First-principles data

Task: estimate the DFT-PBE result for AlB3N4 [P-43m, cubic] (+1.5% uniaxial strain along [111]).
Answer: energy relative to the unstrained cell 3.043 meV/atom and uniaxial stress, positive in tension 9.329 GPa

Task: estimate the PET-OMat-S (machine-learned potential) result for AlAs (+4.5% shear strain between [110] and [001]).
Answer: energy relative to the unstrained cell 7.834 meV/atom and shear stress 2.365 GPa

Task: estimate the DFT-PBEsol result for CsSnBr2I [Amm2, orthorhombic] (-2% uniaxial strain along [001]).
Answer: energy relative to the unstrained cell 1.166 meV/atom and uniaxial stress, positive in tension -0.451 GPa

Task: estimate the DFT (LDA) result for MgZn2O3 [Cm, monoclinic] (+0.8% biaxial strain in the (001) plane).
Answer: energy relative to the unstrained cell 0.871 meV/atom and mean in-plane stress, positive in tension 1.708 GPa